1. Ti3GaN in Pm-3m: r2SCAN root-mean-square band velocity at E_F 1.59 10⁵ m/s, unscreened plasma frequency along a 1.91 eV, plasma frequency ω_p along b 1.91 eV, plasma frequency along the c axis 1.91 eV
2. Po₃Se₄ in C2/c, No. 15: r²SCAN+rVV10 root-mean-square band velocity at E_F 6.06 10⁵ m/s, minimum directional plasma frequency 2.56 eV, ρλ product 24.1 10⁻¹⁶ Ω m², best-axis ρλ product 16.8 10⁻¹⁶ Ω m², ρ_0λ along the worst transport axis 41.7 10⁻¹⁶ Ω m², unscreened plasma frequency along a 2.56 eV
3. Sn5Sb6 in R-3m: r2SCAN root-mean-square band velocity at E_F 10.16 10⁵ m/s, unscreened plasma frequency along a 6.42 eV, plasma frequency ω_p along b 6.42 eV, plasma frequency along the c axis 6.20 eV
4. Sr₂ZrNbO₆ in P2₁/c, No. 14: r2SCAN root-mean-square band velocity at E_F 3.47 10⁵ m/s, unscreened plasma frequency along a 2.16 eV, plasma frequency ω_p along b 2.69 eV, plasma frequency along the c axis 2.38 eV
5. Rb₃Bi₄O₁₂ in Im3̄m, No. 229: r2SCAN root-mean-square band velocity at E_F 2.91 10⁵ m/s, unscreened plasma frequency along a 2.36 eV, plasma frequency ω_p along b 2.36 eV, plasma frequency along the c axis 2.36 eV
6. Ag₃Cd₂In in P2/c, No. 13: r2SCAN root-mean-square band velocity at E_F 12.81 10⁵ m/s, unscreened plasma frequency along a 7.47 eV, plasma frequency ω_p along b 7.57 eV, plasma frequency along the c axis 7.75 eV
7. Hf₂BN in Cmcm, No. 63: r2SCAN root-mean-square band velocity at E_F 6.15 10⁵ m/s, unscreened plasma frequency along a 4.23 eV, plasma frequency ω_p along b 3.78 eV, plasma frequency along the c axis 4.79 eV
8. TlTiS₂ in P6₃/mmc, No. 194: r2SCAN root-mean-square band velocity at E_F 5.16 10⁵ m/s, unscreened plasma frequency along a 4.98 eV, plasma frequency ω_p along b 4.98 eV, plasma frequency along the c axis 1.61 eV
9. Hf2Zr3C3 in P63/mmc: r2SCAN root-mean-square band velocity at E_F 2.95 10⁵ m/s, unscreened plasma frequency along a 2.80 eV, plasma frequency ω_p along b 2.80 eV, plasma frequency along the c axis 1.97 eV, intermediate plasma frequency ω_p normalized to the smallest ω_p 1.4
10. AgTe₂ in P3̄m1, No. 164: r2SCAN root-mean-square band velocity at E_F 10.10 10⁵ m/s
11. GaGe in P3̄m1, No. 164: r2SCAN root-mean-square band velocity at E_F 6.13 10⁵ m/s, unscreened plasma frequency along a 2.98 eV, plasma frequency ω_p along b 2.98 eV, plasma frequency along the c axis 3.66 eV
12. PdP in P6₃/mmc, No. 194: r2SCAN root-mean-square band velocity at E_F 7.61 10⁵ m/s, unscreened plasma frequency along a 5.63 eV, plasma frequency ω_p along b 5.63 eV, plasma frequency along the c axis 7.60 eV